## Al6GaNP6 in Cm
PBEsol results
calculated widest gap near the Fermi level: 0.877 eV
calculated gap between filled and empty levels: 0.877 eV

## AsCuO4Tl2 in P21, Si replacing As (SiAs), 1 in every 4 substituted
CAM-B3LYP results
calculated widest gap near the Fermi level: 5.104 eV
calculated gap between filled and empty levels: 5.104 eV
net spin moment of the cell: 1 μB
largest spin moment on one atom: 0.494 μB